We ran DFT-LDA on the anatase polymorph of TiO₂ with 1 O-site vacancy and substitution of 2 Ti by B per 8 formula units (lowest-energy configuration found, zero stress, space group P1, axes of the ideal anatase cell with a ≤ b) (remark: the same calculation in r2SCAN+rVV10 missed its lab check; the anatase cell is probably only metastable) and found that its soft-mode frequency along the a axis is 158 cm-1, its soft-mode wavenumber along b is 279 cm-1, its ω_soft (E ∥ c) is 449 cm-1, its Δε_soft/ε_ion along a is 0.17, its relative contribution of the soft mode to the lattice dielectric constant along b is 0.16 and its c-axis soft-mode contribution normalized to the c-axis ionic dielectric constant is 0.27. When the gas-phase dissociative ionization e⁻ + Ge2H4 → GeH2⁺ (as loosely held pieces) + GeH2 + 2 e⁻ (parent molecule: digermene) is calculated with PBE0-D3(BJ)//ωB97X-D3(BJ) (remark: not checked against measurements), the thermochemical onset at 0 K is 10.75 eV. When a vacant O site adjacent to O-site C in sapphire (Al₂O₃) (charge +1, spin 1/2, about C1 symmetry, nucleus: O with 4 Al at 1.81 to 2.06 Å, 2.55 Å from the atom with the most spin) is calculated with r²SCAN on HSE06 geometries (remark: in a test radical the isotropic part was over 25% off the all-electron value), the ¹⁷O Fermi contact term is -16.8 MHz and the anisotropic part b of the ¹⁷O hyperfine interaction (A∥ = a_iso + 2b) is -4.60 MHz. When a substitutional Mg atom in the top layer of W(100) is calculated with r²SCAN+rVV10 on rescaled rev-vdW-DF2 geometries (remark: the same calculation in rev-vdW-DF2 missed its lab check on pure metals), the formation energy of substitutional Mg on the W site (referenced to the elemental solids) is -1.56 eV and the seg. energy (ref. like site at depth 4.6 Å, negative favors this site) is -3.33 eV.